DFT results

Task: estimate the r2SCAN meta-GGA result for the 121Sb Mössbauer parameters of Ca₃Rh₄Sb₄ in Immm.
Answer: mean IS (vs. InSb) 1.53 mm/s

Task: estimate the r2SCAN meta-GGA result for the 121Sb Mössbauer parameters of HfZr₃C₂Sb₂ in P3m1.
Answer: mean IS (vs. InSb) 0.36 mm/s